According to r2SCAN, KI₂ [C2/m, monoclinic] (remark: doubtful) has a reciprocal of the direction-averaged inverse hole effective mass of 2.882 m0.
At the r2SCAN level, MnZnF₄ [P2₁/c, monoclinic] (remark: not the ground state) shows an electron band mass of 0.48 m0.
At the r2SCAN level, the neutral Ir vacancy (site 1 of 2) in WFeIr₆ [P4/mmm, tetragonal] (32-atom supercell, elemental reference states) shows an energy of formation of 2.9 eV.
According to PBEsol, a Cu-for-Ge substitution in a sheet of Ge₂AlTaO₆ (site fraction 1/6) has a substitution energy of 2.5 eV.
At the HSE06 level, a Ni-for-vanadium substitution (7-fold site) in V₅S₄ [I4/m, tetragonal] (site fraction 1/15) shows a substitution energy of 1.4 eV.
According to SCAN, Al5As2P2Sb [Imm2] has a theoretical energy band gap of 1.1 eV.
At the HSE12 level, a neutral O interstitial in Nb2MoGa2 [P4/mbm] (30-atom cell) shows a near-Fermi-level density of states (DOS, window half-width ≈ 0.4 eV) of 0.283 states/eV per atom.
According to HSE06, neutral interstitial He in Ba₃SiO₅ [P4̄3m, cubic] (36-atom host supercell) (remark: doubtful: the cells may differ in a second way, such as a distortion that only some of them made, so their differences needn't come from the stated change) has a theoretical widest band gap in the vicinity of the Fermi level of 4.722 eV and a theoretical energy of the lowest unoccupied state relative to the highest occupied state of 4.722 eV.
At the r2SCAN level, the (110) face of La₂Rh₂Au [Cmmm, orthorhombic] (d_slab = 7.6 Å) shows a surface energy γ of 1.2 J m-2.
According to r²SCAN+SOC, the neutral Si vacancy (9-fold site) in Zr₄NiSi₄ [C2/m, monoclinic] (27-atom host supercell) (remark: doubtful: the average over energy may be far from the value at the Fermi level itself, and can even change the other way) has a near-Fermi-level density of states (DOS, window half-width ≈ 0.4 eV) of 0.545 states/eV per atom.
At the r2SCAN level, the (100) surface of Fe4Pd5 [I4/mmm] (8.0 Å film) shows a surface energy γ of 1.9 J m-2.
According to PBEsol, Sc₂ZnAl₃ [Pmm2, orthorhombic] has a bulk modulus B0 of 89 GPa.